Simulation summary

Crystal  Case  Functional  Remark  b(¹⁰⁵Pd) [A∥ = a + 2b] [MHz]
rutile SnO2  Pd_Sn center, charge +1, spin 1/2, about C2v symmetry, nucleus: Pd with 6 O at 1.95 to 2.00 Å, part of the defect, 1.95 Å from the atom with the most spin  hybrid DFT (HSE06)  transition-metal guests' couplings missed their lab check; the orbital term is left out, and may be large  9.47
rutile (TiO2)  Pd_Ti center, charge +1, spin 1/2, about C1 symmetry, nucleus: Pd with 6 O at 1.94 to 1.98 Å, part of the defect, 1.94 Å from the atom with the most spin  DD-PBE0 on HSE06 geometries  transition-metal guests' couplings missed their lab check; a lower, rearranged state exists; the orbital term is left out, and may be large  8.12